LaFeMoC2 (I-4m2)
functional: optB88-vdW
remark: doubtful: it includes the strain energy of another functional's geometry
mixing enthalpy with respect to I4/mmm LaFe2C2 and I4/mmm LaMo2C2: 26.18 meV atom⁻¹

K2AgYI6 (#146)
functional: DFT-PBEsol
remark: without LO-TO splitting
maximum zone-center phonon frequency (no LO-TO splitting): 156 1/cm

NaAgTe (#216)
functional: DFT-PBEsol
CBM effective mass: 0.06 m₀

SrAgAs (#187)
functional: DFT (LDA)
DOS within ~0.4 eV of EF: 0.203 states/eV per atom

FeB-type TiB
functional: DFT-PBEsol
electron-phonon coupling constant λ: 0.268
electronic mean free path ℓ at 300 K: 7.408 nm

Mg3PCl3 (#221)
functional: PET-OMat-S (machine-learned potential)
volume: 20.6 Å3/atom

Nb8Cr (#139)
functional: DFT-HSE06
calculated energy gap: 0.00 eV

BaCdIn3 (#107)
functional: DFT-r2SCAN
remark: doubtful
(ρλ)_c: 28.58 10⁻¹⁶ Ω m²

Ba3SrO3 (R3m)
functional: DFT-HSE06
ω_max(Γ) of the simulation cell: 336.9 1/cm
mixing enthalpy with respect to P-43m Ba4O3 and P-43m Sr4O3: 6.891 meV atom⁻¹

SrZnC2O6 (#148)
functional: MACE-MPA-0 (machine-learned potential)
compression modulus: 83 GPa

Si4GeSn3 (#35)
functional: SevenNet-0 (machine-learned potential)
E_f: 0.11 eV atom⁻¹

Sc2SnSi3O11 (#1)
functional: HSE06+D3(BJ)
E_f: -2.81 eV atom⁻¹

HfTaNbC2 (Imm2), +1% biaxial strain in the (001) plane
functional: optB88-vdW
DOS within ~0.2 eV of EF: 0.327 states/eV per atom

RuWCN (#109)
functional: PET-OMat-S (machine-learned potential)
remark: without LO-TO splitting
maximum zone-center phonon frequency (no LO-TO splitting): 628 1/cm

MgHg3SeTe3 (#160)
functional: DFT-r2SCAN
lowest zone-centre optic mode frequency (negative when imaginary): 17.75 1/cm

ZnMoN2 (P63/mmc), +1% biaxial strain in the (0001) plane
functional: DFT (LDA)
volume: 9.6 Å3/atom